| Formula | Symmetry | Case | Method | Result |
|---|---|---|---|---|
| FeGe2 | No. 140 | +1.5% shear strain between [110] and [001] | BEEF-vdW | net magnetic moment μ 0.38 Bohr magnetons per atom |
| C18H16N2O4 | No. 2 | -3% biaxial strain in the (100) plane | r2SCAN | calculated minimum vertical band gap 2.913 eV |
| Pt2Se3 | No. 166 | - | r2SCAN+D3(BJ) | formation energy per atom -0.41 eV atom⁻¹ |
| Zr6B3N2 | C2/m | - | MACE-MPA-0 (machine-learned potential) | softest optical mode frequency at q = 0 (negative if unstable) 135.2 cm-1 |